MgB2SeS3 (space group Cm, No. 8)
functional: HSE06 hybrid DFT
d_min(Mg–first shell): 2.551 angstrom
largest Mg–ligand distance in the first coordination shell: 2.693 angstrom